- SrSeO3 in P21/c, Li atom occupying a Sr lattice site, optimal growth conditions for forming the defect: r2SCAN+rVV10 with HSE06 band edges (remark: further charges may be stable) energy of formation for net charge +1 with the electron chemical potential at the VBM 2.31 eV, energy of formation for net charge 0 with the electron chemical potential at the VBM 1.84 eV, energy of formation for net charge -1 with the electron chemical potential at the VBM 3.16 eV